First-principles data

HfZrO4 in Pc, La on Hf's site next to Ta on Hf's site, polar orthorhombic phase, Hf and Zr in alternate (001) planes, charge +1, spin 1/2, about C1 symmetry, nucleus: O with 1 O at 2.08 Å, 1 Hf at 2.10 Å, 1 Zr at 2.10 Å and 1 La at 2.32 Å, with the most spin by HSE06 (remark: a lower, rearranged state exists) => p-orbital spin population in the atom's PAW sphere 0.454 electrons
gallium nitride, Li on the Ga site paired with Al on the Ga site, charge 0, spin 1, about C1 symmetry, nucleus: N with 3 Ga at 1.95 Å and 1 Li at 2.32 Å, with the most spin, mean of 2 alike by HSE06 => p-orbital spin population in the atom's PAW sphere 0.505 electrons
low quartz (silica), Mg on the Si site paired with Hf on the Si site, charge -1, spin 1/2, about C1 symmetry, nucleus: O with 1 Si at 1.58 Å and 1 Mg at 1.88 Å, 2.41 Å from the atom with the most spin by HSE06 (remark: HSE06, which gave the structure, may spread the hole too far) => p-orbital spin population in the atom's PAW sphere 0.156 electrons
monoclinic ZrO2 in P21/c, Hf on Zr's site next to N on O's site, charge 0, spin 1/2, on the O site with 3 Zr at a mean 2.09 Å, about C1 symmetry, nucleus: O with 3 Zr at 2.17 to 2.27 Å and 1 Hf at 2.24 Å, 2.96 Å from the atom with the most spin by HSE06 (remark: this charge is never the stable one) => p-orbital spin population in the atom's PAW sphere 0.010 electrons